First-principles data

| formula | case | theory | remark | energy of the transition state relative to the neutral passivated site alone and an electron at the conduction edge of Si [eV] |
|---|---|---|---|---|
| an N dangling bond (backed by two Si) near the interface of nitrided SiO2 on Si(001) | 1.9 Å into the amorphous SiO2 from interface 2, total charge -1, reaction: N-H → bare N + H in a nearby bond | r²SCAN | one path at one site in one model; not checked against measurements | 3.42 |